crystal, symmetry, system, theory, remark, result
reactant complex of the gas-phase oxidative addition MoHCp(CO)2 + CH3OH → MoH2(CH3O)Cp(CO)2, -, spin-zero state, ωB97M-V//ωB97X-D3(BJ), not checked against measurements, enthalpy at 298 K relative to the separated reactants -94.8 kJ/mol
non-crystalline HfO2 with 6.7 surface OH per nm², -, "reaction O-H* + Zr(NMe2)4 → O-Zr(NMe2)3* + HNMe2 (first ligand exchange), 1.19 nm² simulation cell", RPBE//r2SCAN+rVV10, r2SCAN+rVV10 missed its lab check on barriers; no saddle was found; one patch of a glass that a learned potential made; the barrier from the intact adsorbed state is unknown, "overall barrier (largest rise from any state to a later one, desorption included) 0.00 eV"
Al-Re compound Al6Re, Cmcm, interstitial Cl (Cl_i), RPBE + defect scattering theory, "not checked against measurements; only the initial slope, as a whole at.% may add far less; a host atom left its site as it relaxed", residual resistivity in the dilute limit (averaged over directions) 46.5 μΩ cm per at.%
reaction of TiI4 with CH3CH2OH to form Ti(CH3CH2O)I3 and HI in the gas phase, -, -, transition-state theory with Eckart tunneling on ωB97M-V//ωB97X-D3(BJ), this method missed its lab check on rates, "log10 of the reaction probability per collision (100 °C, high-pressure limit) -7.0; log10 of the reaction probability per collision (200 °C, high-pressure limit) -6.6; log10 of the reaction probability per collision (300 °C, high-pressure limit) -6.3; log10 of the reaction probability per collision (400 °C, high-pressure limit) -6.1"
N on O's site near the interface of amorphous HfO2 on amorphous InGaZn4O7, -, 0.5 Å into the amorphous InGaZn4O7 from interface 1, TASK, one site in one model; the glass itself may hold the carrier; the defect moves or rebonds away from this site; its depth differs with its charge; the same calculation in HSE06 missed its lab check, transition level above valence band of amorphous InGaZn4O7 (+5/+3) 0.49 eV
gallium(III) nitride, -, "In-Fe pair (In_Ga–Fe_Ga), total magnetic moment 4 μB for q = +1 and 5 μB for q = 0", DD-r2SCAN, -, transition level above valence band (+1/0) 0.20 eV; transition level below conduction band (+1/0) 3.49 eV
amorphous InGaZnO4 (quenching rate = 270 K/ps) with one O atom replaced by F, -, "O site, original bond lengths 1.93 Å (Zn), 2.06 Å (In), 2.13 Å (In)", DFT (r2SCAN), a learned potential made the glass; not checked against measurements; one site in one model, "Fermi level, counted upwards from the conduction band minimum, at which the ion takes two electrons and parts into a neutral O vacancy and a distant ion (charge +1) 0.99 eV"
Ge–Ge scission by F⁻ in aqueous media (germanium modeled as the Ge(GeH3)(OH)2–GeH3 cluster), -, "4 additional explicit H₂O, etchant at 1 mol L⁻¹, associative reaction path", PBE0-D3(BJ)/SMD//B3LYP-D4, this method missed its lab check, "Gibbs energy of the reactant complex relative to the separated reactants (25 °C) 17.7 kJ/mol; Gibbs energy of the first transition state relative to the separated reactants (Ge-F forms, 25 °C) 45.5 kJ/mol; Gibbs energy of the first intermediate relative to the separated reactants (adduct, 25 °C) 38.8 kJ/mol; Gibbs energy of the second transition state relative to the separated reactants (Ge-Ge breaks, 25 °C) 104.1 kJ/mol; Gibbs energy of the second intermediate relative to the separated reactants (with the bond broken and a new group on the center, 25 °C) 95.1 kJ/mol; Gibbs energy of the third transition state relative to the separated reactants (H transfer, 25 °C) 106.8 kJ/mol"
amorphous 2:3:1 indium-gallium-zinc oxide, -, "O atom (bonded to 1 In and 2 Ga; 3.36 Å from the defect) at an O vacancy (charge 0; the missing O was bonded to 1 In and 2 Ga; nearest metals In at 1.3 Å, Ga at 1.8 Å, Ga at 2.4 Å, In at 3.3 Å and Zn at 3.5 Å)", DFT (r2SCAN), such values missed their lab check; a learned potential made the glass, quadrupole coupling C_Q of ¹⁷O 3.96 MHz; field-gradient asymmetry η 0.43
the reaction cyclo[C(CHCO)CHCHCHCH]* → cyclo[C(CH)CHCHCHCH]* + CO* on Rh(100), -, -, r2SCAN+rVV10//rev-vdW-DF2, not checked against measurements, reaction energy (each species adsorbed separately) -0.49 eV
bare InAs(110) surface, -, "band of the In-Cl stretch of Cl bonded to In (one mode per cell) at the reacting site after the step MoO2Cl2 → MoO2Cl* + Cl*, slab model with a cell area of 1.6 nm²", r2SCAN+rVV10, not checked against measurements; the product may have lower forms, "infrared intensity (per cell, field normal to the surface) 6.1 km/mol"
hexagonal boron nitride, -, "Be-Be pair (Be_B–Be_B), at the measured lattice, charge -1, spin 1/2, about C2 symmetry, nucleus: B with 3 N at 1.41 to 1.47 Å, 3.86 Å from the atom with the most spin, mean of 2 alike", hybrid DFT (HSE06), in a test radical the isotropic part was over 25% off the all-electron value, isotropic ¹¹B hyperfine coupling a 2.33 MHz; axial ¹¹B hyperfine coupling b (A∥ = a + 2b) 1.01 MHz
substoichiometric polar Pca2_1 ZrO2 with uncompensated oxygen vacancies occupying 1.56% of the O sublattice, -, "Zr32O63 supercell of a (001) film at +2% biaxial strain, uniform switching path where polar and spacer layers trade places in function", r2SCAN+rVV10, not checked against measurements, "energy of the reversed state relative to the start, with the dopants left in place 9.5 meV per formula unit; spontaneous polarization (half the charge switched along c) 46.3 μC/cm²"
4H-carborundum, P63mc, "Ti-Mg pair (Ti_Si–Mg_Si), Si_k–Si_k site pair, M(q = -1) = 1 μ_B, M(q = -2) = 0 μ_B", HISS, such values missed their lab check, vertical emission energy if radiative (electron capture at charge -1) 1.80 eV; vertical photoionization energy (electron release from charge -2) 2.76 eV; vertical emission energy if radiative (hole capture at charge -2) 0.92 eV; vertical photoionization energy (hole release from charge -1) 1.88 eV
O diffusion toward the bulk at the Mo/Si-terminated (110) face of MoSi2 in its tetragonal form, -, "9.3 oxygen adatoms per square nanometer (5 per cell), all left on the surface but the most weakly bound, which moves from its best buried site no deeper than 2.15 Å to its best site 2.15 to 4.3 Å deep", r2SCAN+rVV10 on rescaled rev-vdW-DF2 geometries, "not checked against measurements; metastable, as a structure with a displaced host atom lies lower; the saddle leads to a state with a displaced host atom; not the effective barrier, as the route passes a lower minimum that would trap the atom", energy of the saddle point relative to the starting site (without zero-point energy) 2.88 eV
MoO2Cl2 on C-type (bixbyite) Y2O3(111) after fluorination to 9.3 F per square nanometre, -, "molecular adsorption, coverage 0.52 nm⁻²", r2SCAN+rVV10, one of several forms of this termination, net Bader charge on the adsorbate -0.37 e; vacuum level shift on adsorption 0.69 eV
α-cristobalite SiO2(101) surface with 4.9 single silanol groups per nm², -, "C atom (in a molecule with no bond to the surface; bonded to 2 H, N and C) of intact adsorbed HNEtMe, adsorbed at an areal density of 0.61/nm²", r2SCAN on r2SCAN+rVV10 geometries, "at best metastable, as a reacted form is lower", "Bader charge of C (ground state) 0.35 e; Bader charge of C (with the core hole, counting its charge) -0.74 e; adsorbate's gain of Bader electrons with the core hole (which overstates the charge transfer) 0.08"
InAlP2 (P-4m2) with S on 6.25% of the P sites (1.4×10²¹ cm⁻³), -, "ordered alloy, periodic array of neutral dopants, at the undoped r2SCAN lattice, no spin-orbit coupling", LAK on r2SCAN geometries, not checked against measurements, "dopant scattering potential for electrons (rms matrix element times cell volume, between states 1.11 Å⁻¹ apart and 0.14 eV from the band edge) 58 eV Å³"
clean monoclinic ZrO2(-111), -, "reaction SiH3(NiPr2) → SiH3* + NiPr2* (dissociative adsorption), computational cell spanning 1.33 nm^2", r2SCAN+rVV10, not checked against measurements, "adsorption energy before reaction (negative if bound) -1.35 eV; reaction energy (from the separated reactants to the product) -1.47 eV; reaction energy (from the separated reactants to the product, at the best site found) -1.56 eV"
"MgZnO2:Mo (space group Pmc2₁) with Mo substituting 12.5% of Mg, [Mo_Mg] = 2.6×10²¹ cm⁻³", -, "ordered alloy, periodic array of neutral dopants, at the undoped r2SCAN lattice, site symmetry 1, no spin-orbit coupling", DFT (r2SCAN), "not checked against measurements; the host is distorted throughout the cell; another form is close in energy, and other methods may prefer it; one dopant per cell can't show mixed charge states", number of free carriers per dopant in the host's bands 0.00
"one Ca atom on substrate-free monolayer 1H-MoSe2 with a Mo-centred vacancy complex that includes all six Se neighbours, three from each face", -, -, r2SCAN+rVV10, this method missed its lab check; the empty opening is metastable, "binding energy (at its deepest site, against the free atom, positive if bound) 5.49 eV; energy relative to the free atom (at the transition state for passing through) -5.17 eV; energy relative to bulk Ca (at its deepest site) -3.25 eV; energy relative to bulk Ca (at the transition state for passing through) -2.94 eV; energy relative to an adatom on the pristine sheet (at its deepest site) -4.06 eV; energy relative to an adatom on the pristine sheet (at the transition state for passing through) -3.75 eV"
otherwise hydrogen-terminated Ge(001) 2x1 surface, -, "reaction Si3H8(g) → Si2H5* + SiH3* (dissociative adsorption; Si2H5 goes to the Ge atom and SiH3 to the Sn atom) at neighbouring atoms of two dimers in one row (bare Ge and bare Sn), 2.56 nm² simulation cell", r2SCAN+rVV10, -, length of the new Si-Ge bond in the product 2.39 Å; length of the new Si-Sn bond in the product 2.58 Å
nickel disilicide, Fm-3m, "Bi substituting for Ni (Bi_Ni), chemical potentials bounded by the elemental phases or spontaneous vacancy formation, competing compounds not considered", RPBE on r2SCAN geometries, not checked against measurements, "solution energy (Ni-rich, Bi from bulk Bi) 6.46 eV; solution energy (Si-rich, Bi from bulk Bi) 5.53 eV"
In atom dissolved interstitially in amorphous Ir45Ta55, -, "relaxed from the largest voids, site-averaged", PBEsol on r2SCAN geometries, not checked against measurements; a learned potential made the glass, solution energy (against bulk In) 1.06 eV; solution energy at the easiest hop's saddle (against bulk In) 2.60 eV
a-GaZnO (Ga:Zn = 1:2), -, "O atom (bonded to 4 Zn; 2.80 Å from the defect) at an O vacancy holding one H (charge -1; as H on metal; the missing O was bonded to 1 Ga and 3 Zn; nearest metals Zn at 1.7 Å, Ga at 1.9 Å, Zn at 1.9 Å, Zn at 2.0 Å and Zn at 3.5 Å)", LAK on r2SCAN geometries, "such values missed their lab check; a learned potential made the glass; it may ionize in a larger cell; metals trap two of the electrons, and in HSE06 such forms are almost never as stable as charge +1", quadrupole coupling C_Q of ¹⁷O -1.92 MHz
"bare θ-TaN(0001), ending in Ta", -, "ordered monolayer of the thiol C4H10S (R-SH → RS* + ½ H2, R = butyl)", optB88-vdW on rev-vdW-DF2 geometries, this kind of calculation missed its lab check, "packing density with the lowest energy per molecule (out of 3.84, 4.48 and 5.38) 4.48 molecules/nm²"
amorphous In-Ga-Zn oxide (In:Ga:Zn = 1:1:2), -, "O atom (bonded to 2 Ga and 1 Zn; 2.59 Å from the defect) at interstitial H (charge -1; as a hydroxyl; nearest metals Zn at 2.5 Å, Ga at 2.5 Å, Zn at 2.6 Å, Ga at 2.7 Å and Zn at 2.8 Å)", HSE06 on r2SCAN geometries, "such values missed their lab check; a learned potential made the glass; metals trap two of the electrons, and in HSE06 such forms are almost never as stable as charge +1; includes a lasting rearrangement of the glass", quadrupole coupling C_Q of ¹⁷O 5.32 MHz
bare m-WO3(001) surface, -, "ordered monolayer of the phosphonic acid C11H26NO3P (R-PO(OH)2 → RPO3H* + H*, R = 11-aminoundecyl, H* on a surface anion), 1.84 molecules/nm², 1 per cell", r2SCAN+rVV10 on rev-vdW-DF2 geometries, "not checked against measurements; protons moved, so the layer isn't quite the equation's product", "reaction energy per molecule (from the uncoated surface and the gas, negative if favourable) -2.96 eV"
the gas-phase dissociation AlMe(dmae) → Al(dmae) + CH3, -, dmae: 2-dimethylaminoethoxo, CCSD(T)//ωB97X-D3(BJ), not checked against measurements, bond dissociation energy at 0 K 1.81 eV
AlN(10-10) with one NH2 on each surface Al atom and one H on each surface N atom, -, "Al atom (in C3H10AlN2O; bonded to O and N, and to 3 N of the surface) of the adsorbed product of the step N-AlMe(OiPr)* + N2H4 → N-Al(OiPr)(NHNH2)* + CH4 (earlier: AlMe2(OiPr) monomer binds at N-H and loses Me as CH4), adsorbed at an areal density of 1.08/nm²", r2SCAN ΔSCF on r2SCAN+rVV10 geometries, "its lab check passed, but had no case like this; the product may have lower forms", core-level Al 2p3/2 binding-energy shift (relative to the substrate's own line) 0.23 eV; initial-state part of the Al 2p3/2 shift (relative to the substrate's own line) -0.17 eV; final-state (screening) part of the Al 2p3/2 shift (relative to the substrate's own line) 0.40 eV
a-GaZnO (Ga:Zn = 1:5), -, "O atom (bonded to 4 Zn; 2.23 Å from the defect) at an O vacancy holding two H (charge +2; as one H on metal and a hydroxyl; the missing O was bonded to 4 Zn; nearest metals Zn at 1.9 Å, Zn at 1.9 Å, Zn at 2.3 Å, Zn at 2.9 Å and Zn at 3.1 Å)", DFT (r2SCAN), "not checked against measurements; a learned potential made the glass; without the cell's charged background, about 0.2 eV higher per unit of positive charge; with the core hole its sign may differ", initial-state O 1s binding-energy shift (relative to its element's mean in the defect-free film) 0.28 eV; initial-state O 1s binding-energy shift (relative to the same atom without the defect) 0.21 eV
monoclinic (P21/c) HfO2 with La on 12.5% and Si on 6.25% of cation sites and compensating vacancies on 3.12% of O sites, -, "cell and ions relaxed to zero stress, single Hf26La4Si2O62 SQS cell", DFT (PBEsol), a more distorted form of the stress-free monoclinic phase is lower, mean static permittivity (at fixed strain) 18.5; lowest principal static permittivity (at fixed strain) 16.5; middle principal static permittivity (at fixed strain) 18.2; highest principal static permittivity (at fixed strain) 20.7